Computed values

Calculations on NiZnAl4 (space group #97) with MACE-MPA-0 (machine-learned potential) yield a lowest zone-center optical phonon frequency (negative if imaginary) of 124.5 cm^-1.

With PBEsol, we obtain for ordered Sn0.5Ge0.5S0.5Te0.5 (space group #160) a lowest zone-center optical phonon frequency (negative if imaginary) of 72.19 cm^-1.

With PET-OMat-S (machine-learned potential), we obtain for MgCd2PAs (space group #156) a lowest zone-center optical phonon frequency (negative if imaginary) of 70.02 cm^-1.

With PET-OMat-S (machine-learned potential), we obtain for Mn2CuSn (space group #40) a lowest zone-center optical phonon frequency (negative if imaginary) of 89.02 cm^-1.